amorphous Ti55N25Si20 was studied in r2SCAN (remark: a learned potential made the glass; this method failed its lab check), where its κ_tot(300 K) equals 4.01 W/(m·K), its electron thermal conductivity at 300 K equals 3.21 W/(m·K) and its phonon contribution to the thermal conductivity at 300 K equals 0.80 W/(m·K).

Within r2SCAN, a-B27Si8Ta15W50 (remark: a learned potential made the glass; this method failed its lab check) is found to have a κ_tot(300 K) of 4.57 W/(m·K), an electron thermal conductivity at 300 K of 4.06 W/(m·K) and a phonon contribution to the thermal conductivity at 300 K of 0.51 W/(m·K).